| Formula | Space group | System | Functional | Remark | Average electron effective mass [mₑ] |
|---|---|---|---|---|---|
| lithium tantalum vanadium oxide Li2TaVO6 | #146 | +2% [0001] uniaxial strain | PBE | doubtful | 2.70 |
| Al3P2As | #44 | - | PBEsol | doubtful | 0.32 |
| lanthanum lutetium aluminum oxide La2LuAlO6 | #6 | - | PBEsol | - | 0.56 |
| α-NaAlO2 | R-3m | -1.2% biaxial strain in the (0001) plane | GLLB-SC | - | 0.46 |